First-principles data

4H-CSi, P<sub>Si</sub>–C<sub>i</sub> center, 4H polytype, charge 0, Cs symmetry, local vibrational mode: the 3rd highest of 4, mostly of atoms other than the defect's C and P, in a phonon gap by DFT-r2SCAN => fraction of the mode's kinetic energy on a nearby C atom (largest contribution among 3 such atoms) 0.21, fraction of the mode's kinetic energy on a nearby C atom (2nd largest contribution among 3 such atoms) 0.19, fraction of the mode's kinetic energy on one C atom 1.40 Å from the defect C atom 0.15, fractional contribution of a nearby carbon atom to the kinetic energy of the mode (3rd highest of 3 such contributions) 0.06, kinetic energy fraction of the mode localized on a Si neighbor at 1.99 Å from the defect C 0.05, kinetic energy fraction of the mode localized on a Si neighbor at 2.24 Å from the defect C 0.05